First-principles data

tetragonal MnW2Ti [P4/nmm, #129] (under biaxial strain of -1.2% in the (001) plane) was studied in r2SCAN, where its volume equals 14.4 Å³ per atom.

Within MACE-MPA-0 (machine-learned potential), rhombohedral CuPt3Ge6 [R-3m, #166] (+2% uniaxial strain parallel to [0001]) is found to have a volume of 18.1 Å³ per atom.

Within r²SCAN+D3(BJ), tetragonal Nb5Te2 [I4/mmm, #139] is found to have a unit cell dimension a of 3.440 angstrom, a c of 24.60 angstrom, a ρ of 8.210 g/cm3 and a mean NN distance of 2.865 angstrom.

Within B3LYP, K3NaAu2As2 [Pm] is found to have a calculated band-gap energy of 1.75 eV.

Within r²SCAN+SOC, LaCr2SiGeC [P4mm] is found to have an electronic density of states near the Fermi level (within about 0.2 eV) of 0.427 states/eV per atom, a highest spin moment of any atom of 2.053 μB and a maximum magnitude of the site-projected orbital moment of 0.006 μB.

tetragonal PtPbN [P4_2/mmc, #131] was studied in HSE06, where its volume equals 19.0 Å³ per atom.

Within MACE-MPA-0 (machine-learned potential), LaY2Lu3O9 [Cm] is found to have a minimum optical phonon frequency ω_min at the Γ point (imaginary modes negative) of 56.22 1/cm.

trigonal ordered Pb2SnSe2.5Te0.5 [P3m1, #156] was studied in r2SCAN, where its calculated lowest direct bandgap equals 0.453 eV.

tetragonal AlPdMg2 [P4/mmm, #123] (-2.4% uniaxial strain parallel to [100]) was studied in PBEsol, where its electronic density of states near the Fermi level (within about 0.2 eV) equals 0.341 states/eV per atom, its avg. Fermi velocity v_F equals 9.090 10⁵ m/s, its strain energy equals 1.070 meV atom⁻¹ and its axial stress under uniaxial loading (tensile positive) equals -0.759 GPa.

monoclinic NiCo2Ru [Cm, #8] (at 16 gigapascals) was studied in LDA, where its magnetization M equals 0.38 μ_B/atom.

CoCu5 [P2/m] was studied in SevenNet-l3i5 (machine-learned potential), where its formation energy equals 0.05 eV per atom.

monoclinic CdAu2SiS3Te [Cm, #8] was studied in PBEsol (remark: doubtful: it relaxed to a cell whose proportions differ from the given one's by over 8%), where its volume equals 22.8 Å³ per atom.

Within HSE06, tetragonal NaCsPo [P4/nmm, #129] is found to have an energy at which optical absorption first reaches 10 per micrometre of 3.230 eV, a R(589 nm) of 16.98 %, a n(589 nm) of 2.401, an extinction coefficient k at 589 nm of 0.010, a n(193 nm) of 1.145 and an extinction coefficient k at 193 nm of 1.384.

Within rVV10, trigonal ordered VPtSe3.5Te0.5 [P3m1, #156] (ferromagnetic (10-10) planes stacked antiferromagnetically) is found to have a magnetization M of 0.00 μ_B/atom.

cubic BiSnCaBaO6 [F-43m, #216] (at 12 gigapascals) was studied in OFR2, where its volume equals 13.8 Å³ per atom.

Within r2SCAN, orthorhombic Cu5Ag6Co [Immm, #71] is found to have a formation energy of 0.18 eV per atom.

Within PET-OMat-S (machine-learned potential), trigonal SnZn2Ru3 [P-3m1, #164] is found to have a volume of 14.9 Å³ per atom.

tetragonal CdRuBa2N [P4/mmm, #123] was studied in SevenNet-0 (machine-learned potential), where its G_Hill equals 17.26 GPa, its isotropic Young's modulus in the Voigt–Reuss–Hill (VRH) scheme equals 46.25 GPa, its second-order elastic constant C11 equals 61.14 GPa, its second-order elastic constant C12 equals 22.35 GPa, its second-order elastic constant C13 equals 32.25 GPa and its second-order elastic constant C33 equals 197.1 GPa.

monoclinic C4F12O5Sb2 [C2/c, #15] (at 1 gigapascals) was studied in r²SCAN+D3(BJ), where its calculated lowest direct bandgap equals 4.950 eV.

tetragonal InNi5As [P4/mmm, #123] was studied in SevenNet-0 (machine-learned potential), where its second-order elastic constant C44 equals 47.28 GPa, its Poisson's ratio from the Hill-averaged bulk and shear moduli equals 0.394, its longitudinal wave velocity of the polycrystalline aggregate equals 4.902 km/s, its shear sound speed (polycrystalline) equals 2.049 km/s and its θ_D^el equals 292.0 K.

tetragonal IrCaNaH6 [P4_2/mmc, #131] was studied in PBEsol, where its volume equals 10.1 Å³ per atom.

Within N12-SX, B2 magnesium oxide is found to have a calculated band-gap energy of 4.63 eV. As measured, MgO (Fm-3m) has a band gap of 7.83 eV.

Nb7Pt [I4/mmm] was studied in MACE-MPA-0 (machine-learned potential), where its volume equals 17.8 Å³ per atom.

tetragonal In2CaSb [P4/mmm, #123] was studied in r²SCAN+rVV10+SOC, where its electronic density of states near the Fermi level (within about 0.2 eV) equals 0.394 states/eV per atom.